Simulation summary

| Crystal | Space group | Method | Slope of ω(P) for the highest-energy phonon [cm-1/GPa] | Mode Grüneisen parameter γ(ω_max) | Minimum mode Grüneisen parameter for frequencies at or above 50 cm-1 | K [GPa] |
|---|---|---|---|---|---|---|
| cubic Zn4B6O12Se | I-43m, #217 | DFT (r2SCAN) | 5.5 | 0.97 | -0.77 | 191 |